Crystal  Space group  System  Method  Remark  Result
Au6GaBi  Pmm2  -  HSE06  -  mean density of states in a window of roughly ±0.2 eV centred on EF 0.232 states/eV per atom
Mn3FeCo4  P4/mmm  -  r2SCAN  -  mean density of states in a window of roughly ±0.2 eV centred on EF 0.641 states/eV per atom; DOS spin polarization near EF 69.97 %; maximum local spin moment 3.181 Bohr magnetons; orbital moment of the most magnetic element 0.007 Bohr magnetons
RbCrSe2  R-3m  -  r2SCAN  -  hole effective mass mh* harmonically averaged over directions 0.730 mₑ; maximum local spin moment 2.965 Bohr magnetons
CaTcF6  R-3  -3% biaxial strain in the (0001) plane  HLE17  doubtful: the average over energy may be far from the value at the Fermi level itself, and can even change the other way  mean density of states in a window of roughly ±0.2 eV centred on EF 2.002 states/eV per atom